With r²SCAN+rVV10, we obtain for the band of the symmetric C-H stretch of CH2 bonded to C and N (the lower in wavenumber of 2 such; one mode per cell) at the reacting site after the step Hf(NEtMe)4 → Hf(NEtMe)3* + NEtMe* on bare buckled-dimer Si(100)-p(2×2) surface (cell area 1.2 nm²) (remark: the product may have lower forms) a mean bond distance of the stretching bonds of 1.104 Å and a bond-parallel Cartesian force constant k_∥ between the two bonded atoms of 26.8 eV/Å². Calculations on the band of the Si-O stretch of OH bonded to Si (mixed with the motion of the slab's own bonds; the higher in wavenumber of 2 such; one mode per cell) at the reacting site after the step O-H* + MoOCl4 → O-MoOCl3* + HCl on low-cristobalite SiO₂(101) (single-silanol coverage: 4.9 nm⁻²) (cell area 1.6 nm²) with r²SCAN+rVV10 (remark: the product may have lower forms) yield a mean bond distance of the stretching bonds of 1.619 Å, a bond-parallel Cartesian force constant k_∥ between the two bonded atoms of 28.4 eV/Å² and a portion of the band attributable to the stated motion of 46 %. Calculations on the band of the C-H stretch of CH2 bonded to C and N (the 2nd highest in wavenumber of 3 such; 3 modes per cell) at the reacting site after the step Hf(NEtMe)4 → Hf(NEtMe)3* + NEtMe* on bare β-Si3N4(0001) (1.5 nm² cell) with r²SCAN+rVV10 (remark: the product may have lower forms) yield a mean bond distance of the stretching bonds of 1.096 Å, a bond-parallel Cartesian force constant k_∥ between the two bonded atoms of 28.7 eV/Å² and a portion of the band attributable to the stated motion of 74 %.